First-principles data

[RPBE on rescaled r2SCAN geometries] CoSi2 (Fm-3m), cleavage through a sheet of In on Si sites in the (111) plane, fluorite-type structure, 2.05 In per nm² or 1 per 4 primitive cells of the plane, neutral cell, cut between atomic planes 1.53 Å apart, with Si outermost on both sides (remark: not checked against measurements): change in relaxed ideal work of fracture per In atom (energy at the new surface minus that in the bulk, negative if embrittling) = -1.68 eV, relative change in relaxed work of separation with respect to the pure crystal = -20.4 %, ideal work of separation to form two relaxed surfaces = 2.09 J/m2